Computed values

When AlRh(BO₃)₂ (R3̄) (temperature: 300, grain: 20, mass of: Al, mass: 103.0) is calculated with Boltzmann equation in r²SCAN, with Al's mass set to 103, the off-diagonal share of the phonon thermal conductivity at 300 K from r2SCAN Boltzmann transport with one atomic species assigned a different mass is 1 %, the 4-phonon to total scattering rate ratio τ_4ph⁻¹/τ_tot⁻¹ for heat-carrying modes with one element's mass rescaled (phonon BTE, r2SCAN, 300 K) is 2 %, the mean free path above which phonons carry half of the heat at 300 K (Boltzmann transport equation, r²SCAN, altered mass for one element) is 124.9 nm and the mean phonon thermal conductivity κ_ph for 20 nm grains at 300 K from the Boltzmann transport equation with r2SCAN force constants and an altered mass for one atomic species is 7.62 W m⁻¹ K⁻¹.